First-principles data

compound	symmetry	case	theory	d(Ge–Ge) (most elongated Ge–Ge bond, shear strain γ = 17.5%) [angstrom]	d(Ge–Ge) (most elongated Ge–Ge bond, shear strain γ = 21%) [angstrom]	d(Ge–Ge) (most elongated Ge–Ge bond, shear strain γ = 24.5%) [angstrom]	d(Ge–Ge) (most elongated Ge–Ge bond, shear strain γ = 28%) [angstrom]	d(Ge–Ge) (most elongated Ge–Ge bond, shear strain γ = 31.5%) [angstrom]	d(Ge–Ge) (most elongated Ge–Ge bond, shear strain γ = 35%) [angstrom]
Ge	Fd-3m, #227	ordered substitutional alloy with P occupying 1/16 of the Ge sites, charge-neutral Ge15P cell with F-43m symmetry, sheared on the (111) plane in the [11-2] direction, remaining stresses relaxed to zero	r2SCAN	2.506	2.515	2.524	2.533	2.540	2.551